Task: estimate the B2GP-PLYP-D3(BJ)//ωB97X-D3(BJ) result for the gas-phase dissociative ionization e⁻ + HfFCl3 → HfCl3 + F⁺ + 2 e⁻ (remark: not checked against measurements).
Answer: thermodynamic threshold energy at 0 K 24.22 eV

Q: What does LAK + Landauer transport give for C in the core of the Σ13 (320)[001] STGB in FCC Cu (interstitial, 1.45 solute atoms per nm²) (remark: the same calculation in r2SCAN missed its lab check on pure metals' clean boundaries; may not be converged)?
A: The ΔRA relative to the clean boundary is 0.192 fΩ m², the area-normalized resistance is 0.312 fΩ m², the electron reflection coefficient R (mean) is 26.6 % and the areal Landauer conductance is 0.8533 ×10¹⁵ S/m².

Task: estimate the HSE06//r2SCAN+rVV10 result for the reaction 1/2 Cl2(g) → Cl(surface) on initially bare Si(100), with buckled dimers (p(2×2)), after adsorbing 6.8 Cl per nm² (1.18 nm² cell) (remark: r2SCAN+rVV10 missed its lab check on metals).
Answer: coverage-averaged reaction energy, 0 → this coverage -2.67 eV and interval-averaged reaction energy (coverage from 5.1/nm² to the current coverage) -2.66 eV

Q: What does transition-state theory on r2SCAN+rVV10 (no better than guessing on published processes) give for the initial uptake of bis(cyclopentadienyl)dimethylhafnium after the inhibitor (dimethylamino)trimethylsilane (100 Pa; a full layer wherever it stays) on bare W(110) surface versus an amorphous Si3N4 surface with 4.3 NH2 per nm² and 4.3 NH per nm² (precursor at 10 Pa) (remark: this method missed its lab check on sticking probabilities; first steps on ideal surfaces, not a film's selectivity; one patch of a glass that a learned potential made; the limits are for a further step that takes 1 s or no time; the slab has a lower form; this approach missed its lab check on selectivity; uptake on W(110) is rough)?
A: The lower limit of log10 r_uptake(W(110)) − log10 r_uptake(Si3N4) at 350 °C is -11.1 and the upper end of the range of log10(rate on W(110) / rate on Si3N4) for uptake at 350 °C is -9.6.

Q: What does HSE06 (partly with r2SCAN force constants) + T-matrix and Boltzmann transport give for the point defect Cu(i) in diamond-cubic germanium (charge +1, no free-carrier scattering) (remark: the same calculation in r2SCAN missed its lab check on dopants that give free carriers; rough, as an atom is too loosely held to be harmonic; rough, as it relaxed to another structure than r2SCAN's; that move may be an artifact of one k-point)?
A: The phonon thermal conductivity at room temperature and a defect density of 1 × 10¹⁷ cm⁻³ is 66.3 W/(m K), the κ_lat(300 K) at a defect concentration of 1×10¹⁸ cm⁻³ is 64.9 W/(m K), the phononic thermal conductivity at room temperature with 1 × 10¹⁹ defects per cubic centimetre is 57.2 W/(m K), the lattice heat conductivity for 1 × 10²⁰ defects per cubic centimetre at room temperature is 38.2 W/(m K) and the 300 K lattice thermal conductivity at a defect density of 1E21 cm-3 is 17.6 W/(m K).

Task: estimate the HSE result for the point defect Al(i) in CdI2-type hafnium disulfide (with the pure elements as reservoirs) (remark: a lower state may be missing; not checked against measurements).
Answer: defect formation enthalpy with the Fermi energy at midgap -1.35 eV, thermodynamically stable charge state at EF = E_VBM + Eg/2 3 e and defect formation energy at the valence band maximum (q = +3) -4.10 eV

Q: What does r2SCAN ΔSCF on r2SCAN+rVV10 geometries give for an O atom (in C4H12HfO4; bonded to C and Hf; one of 3 alike) of reacted Hf(OMe)4 (split into C3H9HfO3 (on O) and CH3O (on Si)) on amorphous SiO2 surface at a coverage of 4.1 F atoms per nm² (coverage 0.69 per nm²) (remark: its lab check passed, but had no case like this; one small patch, and a learned potential made the glass; the surface is metastable, as it has a lower form; other products may be lower)?
A: The oxygen 1s ionisation energy referred to the adsorbate-free surface's vacuum level after calibration against a single measured line is 536.88 eV, the EB(O 1s) − EB(substrate O 1s) is -1.93 eV, the O 1s core-level shift excluding final-state screening, relative to the same line of the substrate is -1.31 eV and the core-hole screening contribution to the O 1s BE shift relative to the substrate signal is -0.62 eV.

Task: estimate the CCSD(T)//ωB97X-D3(BJ) result for the gas-phase ion-pair formation e⁻ + SiMe2(nPr) → SiMe2⁻ + nPr⁺ (rearranged) + e⁻ (remark: not checked against measurements).
Answer: thermodynamic threshold energy at 0 K 9.34 eV

Task: estimate the RPBE + Boltzmann transport with electron-phonon scattering result for δ-tungsten carbide (remark: the same calculation in r2SCAN missed its lab check on Hall coefficients for a constant mean free path).
Answer: ordinary Hall effect (OHE) coefficient in a weak a-axis magnetic field at 295 K (negative for electrons) 12.6 ×10⁻¹⁰ m³/C, initial slope dρ_H/dB of the ordinary Hall resistivity at 295 K for B ∥ c (negative if electron-like) 19.2 ×10⁻¹⁰ m³/C, ordinary ⟨RH⟩ (295 K, B → 0, orientation average) 14.8 ×10⁻¹⁰ m³/C and phonon-limited Hall mobility at 295 K from direction-averaged transport coefficients 110 cm²/(V s)

Task: estimate the r2SCAN with HSE06 band edges result for the point defect Mg(Al) in Al7BN8 (Cm) (an ordered alloy, on the 4b site with 4 N neighbours at a mean 1.90 Å, in the growth that favours it most, with chemical potentials relative to the elements of -0.85 eV for Mg and -2.23 eV for Al) (remark: the host itself is unstable; the chemical potentials are unsure; not checked against measurements).
Answer: defect formation energy at the valence band maximum (q = +2) -0.36 eV and defect formation energy at the valence band maximum (q = +1) 0.76 eV

Q: What does GGA-PBEsol give for Cu at the Σ5(001) twist GB in fcc Rh (1.38 solute atoms per nm²) (remark: the same calculation in r2SCAN missed its lab check)?
A: The segregation energy at the most stable site, relative to the most stable site in bulk Rh (negative = bound) is -0.24 eV.

Q: What does r2SCAN+rVV10 give for WOCl4 on (1×1)-H/Ru(0001), H at fcc sites (coverage 0.99 per nm², intact) (remark: not checked against measurements)?
A: The electronic adsorption energy ΔE_ads, exothermic negative is -0.72 eV.

Q: What does ωB97M-V//ωB97X-D3(BJ) give for the gas-phase dissociation MoF5(NHtBu)⁻ → MoF4(NHtBu)⁻ + F (remark: not checked against measurements)?
A: The fragmentation energy at 0 K is 4.19 eV.

Q: What does r2SCAN-D4//ωB97X-D3(BJ) give for the gas-phase ion-pair formation e⁻ + GeMeBr → GeMe⁺ + Br⁻ + e⁻ (remark: not checked against measurements)?
A: The thermodynamic threshold energy at 0 K is 7.44 eV.

Q: What does ωB97M-V on a saddle from the learned potential OrbMol-v2 give for the gas-phase insertion MoO2I2 + SiH2 → MoO2(SiH2I)I (remark: not checked against measurements; DFT didn't confirm this saddle)?
A: The saddle-point electronic energy relative to the reactant asymptote on the singlet PES (step 2 of 2) is -184.2 kJ mol⁻¹.

Task: estimate the CCSD(T)//PBE0-D3(BJ) result for the gas-phase reaction InCl2(OSiH3) → InCl2 + OSiH3 (remark: not checked against measurements).
Answer: reaction enthalpy for bond cleavage at 298 K 365.3 kJ mol⁻¹